r2SCAN on HSE06 geometries gives Ag on Ga's site in wurtzite GaN [P63mc] (charge -1, spin 1/2, about C3v symmetry, nucleus: N with 3 Ga at 1.92 to 1.93 Å and 1 Ag at 2.14 Å, with the most spin) (remark: in a test radical the isotropic part was over 25% off the all-electron value) an isotropic ¹⁴N hyperfine coupling a of 39.2 MHz and an axial ¹⁴N hyperfine coupling b (A∥ = a + 2b) of 18.6 MHz. DD-PBE0 on HSE06 geometries gives the complex formed by Zr substituting for Al and interstitial N in AlN (charge -1, spin 1/2, about C1 symmetry, nucleus: N with 4 Al at 1.82 to 1.96 Å, 4.5 Å from the atom with the most spin) (remark: this charge is never the stable one) an isotropic ¹⁴N hyperfine coupling a of 15.4 MHz, an axial ¹⁴N hyperfine coupling b (A∥ = a + 2b) of 3.06 MHz, a quadrupole coupling eQVzz/h of ¹⁴N of -0.83 MHz and a net spin on the atom (in its Voronoi cell) of 0.059 electrons.